DFT results

Formula	Space group	Functional	Remark	Mixing enthalpy with respect to R3m InSbSeTe2 and R3m GaSbSeTe2 [meV atom⁻¹]
ordered In0.5Ga0.5SbSeTe2	Pm, No. 6	HISS	doubtful: it includes the strain energy of another functional's geometry	25.64